DFT results

La<sub>2</sub>YBi<sub>3</sub> in I4/mmm, tetragonal by r²SCAN+rVV10 => imaginary part of the interband dielectric function at 0.5 eV 2.3, imaginary part of the interband dielectric function at 0.75 eV 8.4, imaginary part of the interband dielectric function at 1 eV 12, imaginary part of the interband dielectric function at 1.25 eV 14, imaginary part of the interband dielectric function at 1.5 eV 12, imaginary part of the interband dielectric function at 2 eV 11
Ra2CrN3 in P-1 by r²SCAN shifted to the HSE06 gap => refractive index at 589 nm in a direction 11° from the a axis 2.50, n(589 nm) at 40° from the b axis 2.88, refractive index at 589 nm at 43° to the c axis 3.03